Q: What does PW91 give for Ta2GaAl [Pmmm]?
A: The density of states within about 0.2 eV of the Fermi level is 0.388 states/eV per atom and the mean Fermi velocity is 5.700 10⁵ m/s.

Q: What does LDA give for Ca3In [Fm-3m]?
A: The density of states within about 0.2 eV of the Fermi level is 0.712 states/eV per atom and the mean Fermi velocity is 4.061 10⁵ m/s.

Task: estimate the TPSS result for Zn4VN4 [P-43m].
Answer: density of states within about 0.2 eV of the Fermi level 0.319 states/eV per atom, spin polarisation near the Fermi level 78.63 % and largest spin moment on one atom 0.898 μB

Q: What does MS2 give for Mn2Al2PbSn [P4mm]?
A: The density of states within about 0.2 eV of the Fermi level is 0.317 states/eV per atom, the spin polarisation near the Fermi level is -54.13 % and the largest spin moment on one atom is 1.854 μB.

Q: What does r²SCAN give for CdSnSb2 [R3m]?
A: The density of states within about 0.2 eV of the Fermi level is 0.174 states/eV per atom and the mean Fermi velocity is 4.458 10⁵ m/s.

Task: estimate the LDA result for cubic Laves phase lanthanum dialuminide [Fd-3m] (at 1.5 GPa).
Answer: density of states within about 0.2 eV of the Fermi level 0.624 states/eV per atom

Q: What does SCAN give for Ni3Au3Sn2 [Pm]?
A: The density of states within about 0.2 eV of the Fermi level is 0.487 states/eV per atom.

Task: estimate the vdW-DF-cx result for Zr2InC MAX phase [P63/mmc] ((0001) biaxial strain, ε_∥ = +3%, ε_⊥ = 0).
Answer: density of states within about 0.2 eV of the Fermi level 0.304 states/eV per atom